First-principles data

1. orthorhombic Ga3Al3N5P (No. 25), [010] axis strained uniaxially by -1.5%: TPSS density of states within about 0.4 eV of the Fermi level 0.045 states/eV per atom
2. MnAuSe4 (P2/m), spins 120° spiral: DFT-PBEsol density of states within about 0.4 eV of the Fermi level 0.485 states/eV per atom, largest spin moment on one atom 2.239 μB, energy relative to the parallel start 74.76 meV per Mn atom
3. Zr2TiCrS8 (P-3m1), on the lattice of Zr2TiTaS8: MS0 density of states within about 0.4 eV of the Fermi level 0.202 states/eV per atom, spin polarisation near the Fermi level 54.41 %, largest spin moment on one atom 2.784 μB
4. monoclinic La4IrO7 (No. 12), under 6 GPa pressure: DFT-r2SCAN density of states within about 0.4 eV of the Fermi level 0.205 states/eV per atom